Calculated properties

[DFT (r2SCAN)] Mg2RhH4 in Immm, #71: magnetization M = 0.00 μ_B/atom
[DFT (r2SCAN)] Li5YO4 in P2/m, #10: magnetization M = 0.00 μ_B/atom
[DFT (r2SCAN)] γ-Ca2SiO4 in Pnma: magnetization M = 0.00 μ_B/atom
[DFT (r2SCAN)] K3OCl in Pnma, #62: magnetization M = 0.00 μ_B/atom
[DFT (r2SCAN)] Sr3SiS4 in Pmmm, #47: magnetization M = 0.00 μ_B/atom
[DFT (r2SCAN)] Cr5Ga in Cmmm, #65: magnetization M = 0.50 μ_B/atom
[DFT (r2SCAN)] Y4Ni3Pb4 in R3: magnetization M = 0.00 μ_B/atom
[DFT (r2SCAN)] K2Fe5Se5 in I4/m, #87 (remark: the magnetic order is undecided): magnetization M = 0.00 μ_B/atom
[r2SCAN+U] CrVW2O8 in Cmmm, #65: magnetization M = 0.58 μ_B/atom
[r2SCAN+rVV10] yttrium pentaphosphide in P21/m, #11: magnetization M = 0.00 μ_B/atom
[vdW-DF-cx] hexagonal GeSb4Te7 in P-3m1: magnetization M = 0.00 μ_B/atom
[hybrid DFT (HSE06)] Cs4Pd(PO4)2 in P-1, #2: magnetization M = 0.00 μ_B/atom
[DFT (r2SCAN)] TiTa4 in R-3m, #166 (remark: the magnetic order is undecided): magnetization M = 0.10 μ_B/atom
[DFT (PBEsol)] MnCo in P4/mmm, #123: magnetization M = 0.00 μ_B/atom
[r2SCAN+U] MnBO3 in C2/c, #15: magnetization M = 0.80 μ_B/atom
[r2SCAN+rVV10] cubic gallium nitride: magnetization M = 0.00 μ_B/atom
[DFT (r2SCAN)] CsCl-type iron monosilicide: magnetization M = 0.00 μ_B/atom [measured: FeSi (phase not stated): saturation moment per atom = 0.1 μB (5 K, disordered alloy, per Fe atom, magnetisation measurements)]
[r2SCAN+rVV10] Ca8Bi4H2O in I4/mmm, #139: magnetization M = 0.00 μ_B/atom
[hybrid DFT (HSE06)] La2MgNiO6 in R-3, #148: magnetization M = 0.00 μ_B/atom
[DFT (r2SCAN)] HoMoB4 in Pbam (remark: 4f moments left out): magnetization M = 0.00 μ_B/atom
[hybrid DFT (HSE06)] YZnPO in R-3m: magnetization M = 0.00 μ_B/atom
[DFT (r2SCAN)] HgZn2Se3 in Cc, #9: magnetization M = 0.00 μ_B/atom
[hybrid DFT (HSE06)] ZrPtGe in F-43m, #216: magnetization M = 0.00 μ_B/atom
[DFT (r2SCAN)] CaRu2Ge2 in I4/mmm: magnetization M = 0.00 μ_B/atom